Calculated properties

| Formula | Case | Theory | Remark | Forward intrinsic coercive field (maximum-slope estimate from the switching path) [MV/cm] | Intrinsic coercive field from the maximum slope of the switching path, backward [MV/cm] |
|---|---|---|---|---|---|
| Ti-substituted Pca2₁ ZrO$_{2}$, 12.5% of cation sites | (111) thin film, in-plane biaxial strain -2%, one Zr$_{28}$Ti$_{4}$O$_{64}$ quasirandom supercell, homogeneous ferroelectric switching along the Pbcm path in which O²⁻ penetrates the cation planes | r2SCAN+rVV10 | this method missed its lab check; real films switch at far lower fields | 10.7 | 10.4 |